Calculated properties

We ran r2SCAN+rVV10 on H2 adsorbed on a full inhibitor layer of CF3COOH (bound by CF3COOH + OH* → C2O2F3* + H2O; 0.7 per nm²) on methylated amorphous SiO2 with 2.8 × 10¹⁴ Si-CH3/cm² and 1.4 × 10¹⁴ OH/cm² (SiOCH model) (1.45 nm² surface unit cell) (remark: one patch of a glass that a learned potential made; the slab may have a lower form) and found that its shortest distance from the molecule's H to the surface's O is 2.89 Å and its net Bader charge of the adsorbed molecule is 0.00 e.
We ran r2SCAN-D4/SMD//B3LYP-D4 on Ge–Si bond cleavage in Ge(SiH3)(OH)2-SiH3 (a cluster model of SiGe) by F⁻ in aqueous solution (with 3 extra explicit water molecules and 1 M etchant, via a direct route with no adduct, other than the lowest route identified) (remark: this method missed its lab check; ωB97M-V's barriers for Ge and SiGe are far above those from measured etch rates) and found that its Gibbs energy barrier at 25 °C (largest rise from the reactants or any minimum reached first) is 117.6 kJ/mol.
When the reaction Ru(C6H6)(chd) → Ru(chd)* + C6H6* (Ru(C6H6)(chd) = (benzene)(1,3-cyclohexadiene)ruthenium) at a full inhibitor layer of (dimethylamino)trimethylsilane (bound by SiMe3(NMe2) → SiC5H14N* + ½ H2; 1.9 per nm²) on clean Ru(0001) surface (A = 1.57 nm², P = 10 Pa) is calculated with transition-state theory on r2SCAN+rVV10 (remark: not checked against measurements; from a constrained structure, not a true saddle; the inhibitors move aside, over an unknown barrier; the product can fall back, so it assumes a further step that takes 1 s; the top may be a constrained point on the way into the layer; with estimated vibrations), the log10 of the net rate per site in s⁻¹, ignoring competing reactions (150 °C) is -0.2, the log10 of the net rate per site in s⁻¹, ignoring competing reactions (250 °C) is -2.7 and the log10 of the net rate per site in s⁻¹, ignoring competing reactions (350 °C) is -4.6.
When the aqueous conversion of [Cu(C2H3O2)2(H2O)3] (square pyramidal, doublet, ligand bound by 2 carboxyl O) to [Cu(C2H3O2)2(H2O)2] (square pyramidal, doublet, ligand bound by 3 carboxyl O) (balanced by liquid water; ligand, in any protonation state: acetate) is calculated with r2SCAN-D4/SMD//B3LYP-D4 with no outer waters (remark: not checked against measurements), the standard Gibbs energy change at 25 °C is -1.5 kJ/mol.
We ran ωB97M-V without VV10//ωB97X-D3(BJ) on gaseous FeF(CO)3 (name: tricarbonylfluoroiron) (remark: not checked against measurements; a ground state's spin is unsure) and found that its mean static electronic polarizability is 11.7 Å³.
When the fcc Cu(111) / Nb-terminated A15 Nb3Al(001) junction (listed from the bottom up, matched at 15:3 surface cells, strained by up to 1.7%, each crystal's close-packed rows turned from the last one's by 16°) is calculated with PBEsol + Landauer transport (remark: the same calculation in r2SCAN missed its lab check on sharp joins of pure metals; an idealized interface; may not be converged), the specific resistance is 1.27 fΩ m², the mean electron reflection probability (incident from the lower Cu) is 61.1 %, the mean electron reflection probability (incident from the upper Nb3Al) is 49.5 % and the Landauer conductance per area is 0.4339 ×10¹⁵ S/m².
When the gas-phase ion-pair formation e⁻ + MoO2H → MoO2⁺ + H⁻ + e⁻ is calculated with ωB97M-V//ωB97X-D3(BJ) (remark: not checked against measurements), the thermochemical threshold energy at 0 K is 10.90 eV.
We ran rev-vdW-DF2 on CHC(O)CC(C)O* → CC(O)CC(C)O* + H* on Mo(321) (remark: not checked against measurements) and found that its reaction energy (each species adsorbed separately) is 0.08 eV.
We ran HSE06 (partly with r2SCAN force constants) + T-matrix and Boltzmann transport on a Sn_Ga center in ZnInGaO4 (indium gallium zinc oxide) (space group R3m, no. 160) (modeled as ordered, q = +1 defects at 1E20/cm³, no phonon scattering by electrons or holes) (remark: the same calculation in r2SCAN missed its lab check on dopants that give free carriers; the defect's scattering is probably a little low; the real, disordered material conducts heat much less well) and found that its lattice thermal conductivity at 300 K (perpendicular to c) is 26.2 W/(m K) and its lattice thermal conductivity at 300 K (along c) is 19.0 W/(m K).
We ran B2GP-PLYP-D3(BJ)//ωB97X-D3(BJ) on gaseous Nb(NtBu)(OH)⁻ (quartet, anion of: (tert-butylimido)(hydroxo)niobium) (remark: the doublet is spin-contaminated, so the true gap may differ much; a ground state's spin is unsure) and found that its electronic energy of the doublet relative to the quartet is 0.02 eV.
When the Si_Zr-C_O associate in monoclinic zirconia (space group P2_1/c, no. 14) (charge -2, on the O site with 4 Zr at 2.15 to 2.27 Å, atom: Zr with 6 O at 2.13 to 2.27 Å and 1 C at 2.25 Å, 2.3 Å from the defect) is calculated with HSE06 ΔSCF on r2SCAN geometries (remark: such values missed their lab check, which had only other elements), the core-level Zr 3d binding-energy shift (relative to the perfect crystal) is -1.33 eV.
We ran HSE06 on r2SCAN+rVV10 geometries on a free-standing HfO2 slab (parent phase: polar orthorhombic Pca21, orientation: (100), cation layers: 6) (c as the polar axis, uptake of 1 HCl per surface in a 25 Å² cell) (remark: not checked against measurements; sensitive to the arrangement of H) and found that its magnitude of the difference between its faces' vacuum levels is 0.00 eV and its change in ionisation energy from the bare film (from the bulk band edge, mean of both faces) is 0.46 eV.
When Fe on Si's site in 4H-SiC (space group P63mc) (4H polytype, charge +1, spin 3/2, on the hexagonal site of Si, about C3v symmetry, nucleus: C with 4 Si at 1.88 to 1.89 Å, 4.74 Å from the atom with the most spin, mean of 3 alike) is calculated with PBEsol on HSE06 geometries (remark: the ground state is unsure; not a gapped ground state in this method), the isotropic ¹³C hyperfine coupling a is 2.18 MHz, the axial ¹³C hyperfine coupling b (A∥ = a + 2b) is 0.69 MHz and the net spin on the atom (in its Voronoi cell) is 0.016 electrons.
When NH adsorbed on Al-terminated γ-TiAl(110) is calculated with rev-vdW-DF2, the net Bader charge on the adsorbate is -1.52 e, the work function change on adsorption (one adsorbate per 1.37 nm²) is -0.17 eV and the highest harmonic wavenumber of the adsorbate is 3328 cm-1.
When AlEt2Cl adsorbed on hydroxylated α-Al2O3(0001), with 15.3 bridging OH per nm² (not dissociated, surface concentration 0.73E14 cm-2) is calculated with ωB97M-V//r2SCAN+rVV10 (remark: not checked against measurements; counts from the monomer, though the vapour can be largely dimers), the adsorption energy (negative if bound) is -2.07 eV.
We ran rev-vdW-DF2 on hP12-WB2 (space group P63/mmc) (remark: not checked against measurements) and found that its harmonic enthalpy of formation at 298 K is -0.343 eV/atom.